Calculated properties

Hf2(CN2)N2 in P-3m1 | HSE06 | calculated band gap 3.55 eV
L10 TiGa in P4/mmm | r2SCAN | formation energy -0.53 eV per atom
Sr2TiRuO6 in P4/mmm, (113) facet | r2SCAN | surface energy 1.46 J/m²
Sr2SiO3Cl2 in I4/m | r2SCAN | magnetic moment 0.00 μB per atom
InGaS3 in Cmc21, light: 405, lifetime: 1, gap: G0W0, bands: semilocal | AMSET (on r²SCAN's bands) | mobility of electrons in the cell 168.1 cm²/(V s) | mobility of holes in the cell 15.9 cm²/(V s)
CoNi4 in I4/mmm | r2SCAN | magnetic moment 0.96 μB per atom
Rb3Ag3Bi2 in R-3m | r²SCAN+rVV10 | volume 33.8 Å³ per atom
α-B2O3 in P3121 | derived from G0W0@HSE06 | widening of HSE06's gap by G0W0 2.32 eV
MnGa6 in P21/m, (011) surface | r2SCAN | surface energy 0.66 J/m²
ScHfSi2 in P21/m | r2SCAN | shear modulus 83 GPa | Young's modulus 206 GPa
Ho6CoBi2 in P-62m | r2SCAN (remark: 4f moments left out) | largest atomic moment 1.19 μB | magnetisation 0.15 T | size of the spin polarisation at Fermi level 28 % | lead of parallel spins over the best other order 69 meV per magnetic atom
Bi2O2(SO4) in C2/c | r²SCAN+rVV10 | volume 12.9 Å³ per atom